Task: estimate the HSE06-D3(BJ)//r2SCAN+rVV10 result for the reaction Al* + N2H4(g) → Al(N2H4)* at a top Al atom (originally bonded to 3 F and 3 O) on fluorinated alpha-Al$_2$O$_3$(0001), 10.2 F/nm² (in a rebuilt form of the surface, 1.37 nm² cell) (remark: not checked against measurements; the surface has many rebuilt forms, and lower ones may exist).
Answer: reaction energy of the ligand's uptake -2.67 eV

Task: estimate the DD-RSH-CAM result for Sb$_{Se}$ in α-GeSe.
Answer: distance from the Sb atom to its nearest neighbour, Ge (charge +1) 2.71 Å and displacement of the Sb atom from the lattice site (charge +1) 0.46 Å

Task: estimate the HSE06 on r2SCAN geometries result for an O atom (bonded to 3 In and 1 Ga at 1.96 to 2.19 Å) in amorphous In-Ga-O with In:Ga = 2:1 (defect-free, quenched sample 4) (remark: such values missed their lab check; a learned potential made the glass).
Answer: quadrupole coupling C_Q of ¹⁷O 1.86 MHz

Task: estimate the HISS result for oxygen vacancy with incorporated nitrogen near the interface between amorphous HfO$_2$ and the amorphous SiO$_2$ beneath it (2.7 Å into the amorphous HfO2 from interface 1) (remark: one site in one model; the defect moves or rebonds away from this site; includes a wider rearrangement of the stack; the same calculation in HSE06 missed its lab check).
Answer: transition level above valence band of amorphous HfO2 (+4/+3) 1.93 eV

Task: estimate the rev-vdW-DF2 result for chd adsorbed on Ru(0001) precovered with 0.6 cymene per nm² (1.59 nm² cell, chd: 1,3-cyclohexadiene, cymene: p-cymene).
Answer: shortest bond from adsorbate C to surface Ru 2.16 Å, shortest bond from adsorbate H to surface Ru 1.90 Å, longest C-C bond length within the adsorbate 1.53 Å and C-H bond length within the adsorbate 1.15 Å

Task: estimate the r2SCAN result for interstitial O near the interface of amorphous Al2O3 on amorphous InGaZnO4 (4.1 Å into the amorphous InGaZnO4 from interface 2, bonded to 1 Ga + 1 O + 1 Zn at charge 0, bonded to 1 Al + 2 In + 1 Zn at charge -2, Fermi level at the VBM of amorphous InGaZnO4, against O2 molecules) (remark: one site in one model; not checked against measurements).
Answer: formation energy (charge 0) 0.91 eV

Task: estimate the r2SCAN result for magnesium at a coherent Σ3 (111)[1$\bar{1}$0] twin boundary in face-centered cubic aluminum (substituting for Al, 7.24 solute atoms per nm²) (remark: the solute's site lies off the boundary plane).
Answer: shortest Mg-Al distance 2.82 Å, shortest Mg-Mg distance 2.82 Å and expansion normal to the boundary, relative to the clean one 0.21 Å

Q: What does ωB97M-V//r2SCAN+rVV10 give for the reaction CH3* → CH2* + H* (decomposition of an adsorbed fragment; the group's H moves to a surface As atom that is bonded to its site, and its C atom bonds to a surface In atom that is two bonds from its site) at two bonded surface atoms (In-CH3 and As-H) on otherwise clean InAs(110) (1.57 nm² cell) (remark: r2SCAN+rVV10 missed its lab check on barriers)?
A: The activation barrier is 3.76 eV and the reverse barrier is 1.86 eV.

Q: What does HSE06 on r2SCAN geometries give for a Ga atom (bonded to 4 O; 3.20 Å from the defect) at interstitial H (charge +1; as a hydroxyl; nearest metals Ga at 2.3 Å, In at 2.5 Å, Ga at 2.8 Å, In at 2.9 Å and Zn at 3.0 Å) in amorphous multicomponent oxide with In, Ga and Zn cations in a mole ratio of 5:1:3 (remark: such values missed their lab check; a learned potential made the glass; includes a lasting rearrangement of the glass)?
A: The quadrupole coupling C_Q of ⁷¹Ga is 21.7 MHz.

Task: estimate the r2SCAN+rVV10 result for the etch step (*N)2SiF2 + HF(g) → (*N)SiF3 + *NH (HF breaking the Si-N back bond; once the site has reacted with 1 HF) on NH$_2$/NH-terminated a-Si$_3$N$_4$ (4.3 NH$_2$ nm⁻², 4.3 NH nm⁻²) (at the Si that starts bonded to F at 1.59, F at 1.60, N at 1.72 and N at 1.73 Å, whose 1.72 Å bond breaks, 1.16 nm² cell) (remark: this method missed its lab check on barriers; its edge-sharing tetrahedra may be unusually reactive; one patch of a glass that a learned potential made; one site of one small amorphous model; the surface is metastable, as it has a lower form).
Answer: activation barrier (from the adsorbed state) 1.38 eV, transition-state energy (relative to the separated reactants) 0.55 eV and reverse barrier 1.62 eV

Task: estimate the r2SCAN + one-dimensional multiphonon theory with HSE06 coupling result for Cu$_{Al}$ in rhombohedral AlLaO$_3$ (net spin 1 μB at charge +1 and 2 μB at charge 0) (remark: from an extrapolated curve; such values missed their lab check badly, and real capture can be far faster).
Answer: direct multiphonon capture cross-section at 300 K (hole capture at charge 0) 4.1e-17 cm²

Task: estimate the r2SCAN result for N-vacancy-assisted migration of N-site Sb in AlN$_2$Ti (space group I4$_1$/amd, No. 141) (an ordered alloy).
Answer: Bader charge of Sb (in the lowest state) -1.80 e, magnetic moment of Sb (in the lowest state) 0 μB, relaxation volume (in the lowest state) 25.1 Å³, shortest Sb-Al distance (in the lowest state) 2.29 Å, shortest Sb-Ti distance (in the lowest state) 2.39 Å and shortest Sb-N distance (in the lowest state) 2.87 Å

Q: What does rev-vdW-DF2 give for the band of the wag of SiH2 bonded to C and Ge (mixed with the rock of CH3 bonded to Si; Si-C stretch of CH3 bonded to Si; one mode per cell) at the reacting site after the step SiH3CH3(g) → SiH2CH3* + H* (at two bonded surface atoms (bare Ge and bare Ge)) on Si(110) slab with H atoms on the remaining surface sites (1.3 nm² cell) (remark: not checked against measurements; the product may have lower forms)?
A: The infrared intensity (per cell, field normal to the surface) is 6.0 km/mol.

Q: What does PBEsol on HSE06 geometries give for the (Ge$_{Zr}$ + O$_{i}$) complex in baddeleyite (O$_2$Zr) (charge +1, spin 1/2, about C1 symmetry, nucleus: Zr with 8 O at 2.05 to 2.84 Å, 2.84 Å from the atom with the most spin)?
A: The quadrupole coupling eQVzz/h of ⁹¹Zr is -59.2 MHz and the net spin on the atom (in its Voronoi cell) is -0.003 electrons.

Q: What does PBEsol give for Hf GB diffusion in fcc Cu (along the Σ3(111)[1$\bar{1}$0] STGB) (remark: the same calculation in r2SCAN missed its lab check)?
A: The energy of the substitutional Hf above the most stable state of Hf there is 0.00 eV and the energy of the pair of substitutional Hf and a vacancy on Cu sites above the most stable state of Hf there is 1.01 eV.

Task: estimate the RPBE//r2SCAN+rVV10 result for initially bare monoclinic WO3(001), after replacing 2.8 O per nm² by S (1.08 nm² cell).
Answer: shift of the vacuum level from the unmodified surface (against the potential deep in the slab) -0.54 eV

Q: What does RPBE on r2SCAN geometries give for K_W in a-Ru$_{46}$W$_{28}$N$_{26}$ (mean over sites) (remark: not checked against measurements; a learned potential made the glass; only 2 sites gave a value)?
A: The substitution energy (against bulk K and bulk W) is 3.65 eV.

Task: estimate the RPBE//rev-vdW-DF2 result for the reaction (MeCp)* → cyclo[C(CH2)CHCHCHCH]* + H* on Si-terminated HfSi(210) (axes b < c < a).
Answer: activation barrier from the adsorbed reactant 1.30 eV

Task: estimate the rev-vdW-DF2 on r2SCAN+rVV10 geometries result for the reaction Si-Si + CH3OH → Si-OCH3 + H-Si of one molecule with one Si-Si bond in a-SiC:H with 42 at.% H (modeled as Si$_{40}$C$_{44}$H$_{60}$) (at one 2.39 Å bond picked for a low transition state, with the attacked Si bonded to 2 C and 2 Si, and the leaving Si to 1 H, 2 C and 1 Si at angles of 98°, 116° and 116° to the bond) (remark: barely checked against measurements; the glass is a bond-switching model; probably about 0.2 eV too low, to judge by coupled cluster on molecules).
Answer: transition-state energy (relative to the free gas and the empty glass) 1.73 eV and activation barrier (from the molecule's lowest state beside the bond) 1.39 eV

Q: What does r2SCAN give for clustered-dopant tetragonal (P42/nmc) ZrO$_2$ with Al on 12.5% of cation sites and compensating vacancies on 3.12% of O sites, the dopants sitting on neighbouring sites (stress-free, Zr28Al4O62 cell) (remark: not checked against measurements)?
A: The theoretical band gap (counting any defect levels) is 4.20 eV.

Task: estimate the HSE06 on r2SCAN geometries result for an In atom (bonded to 6 O; 3.57 Å from the defect) at interstitial H (charge -1; as a hydroxyl; nearest metals In at 2.6 Å, Zn at 2.6 Å, In at 2.6 Å, In at 2.9 Å and Zn at 2.9 Å) in amorphous In-Zn-O with In:Zn = 1:1 (remark: such values missed their lab check, which had only other elements; a learned potential made the glass; metals trap two of the electrons, and in HSE06 such forms are almost never as stable as charge +1; includes a lasting rearrangement of the glass; the sign means little, as η is near 1).
Answer: quadrupole coupling C_Q of ¹¹⁵In 204 MHz

Q: What does r2SCAN+rVV10 give for rock-salt MgO with 2 Y for Mg and 1 Mg vacancy in 16 formula units (lowest arrangement found, stress-free, space group C2, pseudocubic axes a ≤ b ≤ c) (remark: not checked against measurements; includes local shifts around the defects)?
A: The mean polar displacement of Mg along a is 0.000 Å, the mean polar displacement of Mg along b is 0.008 Å, the mean polar displacement of Mg along c is 0.008 Å and the ionic polarization from formal charges is 0.5 μC/cm².

Task: estimate the r2SCAN+rVV10 result for polar orthorhombic (Pca21) Hf0.5Zr0.5O2 with Ba on 3.12% of the cation sites and compensating vacancies on 1.56% of the O sites (clamped to the polar phase's (111) plane at +3% biaxial strain, in its own lowest orientation, one quasi-random Zr16Hf15BaO63 cell).
Answer: mean Bader charge of Ba 1.54 e, mean Bader charge of Hf 2.73 e, mean Bader charge of Zr 2.68 e and mean Bader charge of O -1.36 e

Q: What does r2SCAN with half a core hole give for an O atom (neighbours Ga at 1.96 Å (which has 5 O), In at 2.10 Å (6 O), In at 2.28 Å (6 O), In at 2.37 Å (6 O)) in amorphous multicomponent oxide with In, Ga and Zn cations in a mole ratio of 2:3:1 (defect-free, quenched sample 3, 1 eV broadening, energy scale calibrated to ZnO's measured peak) (remark: not checked against measurements; a learned potential made the glass)?
A: The peak cross-section of the O K-edge absorption (1st of 2 peaks) is 1.05 Mb and the peak cross-section of the O K-edge absorption (2nd of 2 peaks) is 1.14 Mb.